First-principles data

Calculations on N on B's site in BN (space group F-43m) (charge +1, C3v symmetry) with r2SCAN yield a ⟨d(N–N)⟩ over 3 N neighbors of the defect N of 1.469 Å and a net spin magnetic moment of 1 Bohr magnetons.